Simulation summary

At the r2SCAN on HSE06 geometries level, a Si–Si defect pair (Si_{B}–Si_{B}) in h-BN (at the measured lattice, charge +1, spin 1/2, about C1 symmetry, nucleus: B with 3 N at 1.43 to 1.46 Å, 2.63 Å from the atom with the most spin) (remark: in a test radical the isotropic part was over 25% off the all-electron value) shows a ¹¹B isotropic HFCC of -1.45 MHz and a ¹¹B anisotropic hyperfine constant b (A∥ = a + 2b) of 0.57 MHz.